First-principles data

| Formula | Symmetry | Case | Theory | Calculated max. energy gap near EF [eV] | Calculated energy gap between occupied and unoccupied states [eV] | Total magnetic moment per cell [μ_B] | Highest spin magnetic moment among all atomic sites [μ_B] |
|---|---|---|---|---|---|---|---|
| Ba3ZrTi2O9 | No. 164 | neutral vacant titanium site, 30-atom supercell | HSE06 | 0.943 | 0.536 | 4 | 0.612 |